HSE06 with spin-orbit coupling run on Sb2SiTe4 [R-3m] finished: relative weight of the Rashba component in the HSE06 conduction-band-edge spin texture = 0.00 %, ΔE_valley (VBM, HSE06) = 0.000 meV, offset of the smallest direct gap above the band gap from the HSE06 hybrid functional with spin-orbit interaction = 0.00 eV